transition-state theory on rev-vdW-DF2//r²SCAN+rVV10 gives the reaction [C4H12NSi]* + CoCp(CO)2 → [C4H12NSi]Co(C5H5)(CO)* + CO (CoCp(CO)2 = dicarbonyl(cyclopentadienyl)cobalt) at a full inhibitor layer of bis(dimethylamino)dimethylsilane (bound by SiMe2(NMe2)2 + H* → SiC4H12N* + C2H7N; 2.1 per nm²) on amorphous SiO$_{2}$ with 4.1 OH/nm² (A = 1.45 nm², P = 10 Pa) (remark: not checked against measurements; one patch of a glass that a learned potential made; the slab has a lower form; with estimated vibrations) a Arrhenius activation energy of the reaction from the adsorbed state (250 °C) of 2.11 eV, a log10 of the rate constant of the reaction from the adsorbed state in s⁻¹ (250 °C) of -7.5, a log10 of the reverse rate constant in s⁻¹ (250 °C) of 11.6 and a log10 of the reaction probability per collision (250 °C) of -20.0.
transition-state theory on ωB97M-V//r²SCAN+rVV10 gives the reaction O-H* + HfCl4 → O-HfCl3* + HCl at a full inhibitor layer of 1-hexyne (bound by BuCCH + OH* → C6H9* + H2O; 5.0 per nm²), less one molecule per cell, on amorphous HfO$_{2}$ with 6.7 OH/nm² (A = 1.19 nm², P = 10 Pa) (remark: not checked against measurements; from a constrained structure, not a true saddle; one patch of a glass that a learned potential made; the true top may be higher; with estimated vibrations) a Arrhenius activation energy of the reaction from the adsorbed state (250 °C) of 0.05 eV, a log10 of the rate constant of the reaction from the adsorbed state in s⁻¹ (250 °C) of 10.9 and a log10 of the reaction probability per collision (250 °C) of -0.3.